Co2V3 (C2/c), keeping the Mn3Co2 lattice by r²SCAN -> average nearest-neighbor distance 2.315 Å, avg. NN distance at the V site (12 neighbors) 2.447 Å
Cd5Zn3Rb2P2As4 (Fmm2) by PBEsol -> calculated energy band gap 0.2 eV
La2CF2 (R-3m) by GW (G0W0 from r2SCAN) -> calculated minimum vertical band gap 1.466 eV
GaNiHf (P-62m), under uniaxial strain of +3% in the [0001] direction by r²SCAN -> mean atomic volume 15 Å³ per atom
Ni3Mg2As (R-3m) by PET-OMat-S (machine-learned potential) -> G_Hill 59.62 GPa, modulus of elasticity (Hill average) 152.7 GPa, elastic constant C11 193.7 GPa, elastic constant C12 70.15 GPa, elastic constant C13 71.36 GPa, elastic constant C33 236.9 GPa
TaN (P63mc) by TPSS -> DOS near E_F (about ±0.2 eV) 0.186 states/eV per atom, relative energy E_rel vs. the WC-type polymorph 479.2 meV/atom
Rb2TeBr2Cl2I2 (C2/m), under uniaxial strain of -3% in the [010] direction by PBEsol (remark: doubtful) -> CBM effective mass 0.42 mₑ
Sn3FeMn2 (Cmmm) by HSE06 -> DOS near E_F (about ±0.2 eV) 0.287 states/eV per atom, degree of spin polarisation around E_F 11.79 %, highest spin moment of any atom 4.087 μB
Al3NiCuIrY3 (P-6) by MS-B86bl -> DOS near E_F (about ±0.4 eV) 0.765 states/eV per atom
CI3F (Pnma), at 6 GPa by B1WC -> calculated minimum vertical band gap 2.728 eV
C12H4N4S3 (Pna21), at 1.5 GPa by HSE06+D3(BJ) -> calculated minimum vertical band gap 1.871 eV
ZnAuLa (Pnma) by PBEsol -> ΔH_f -0.7 eV/atom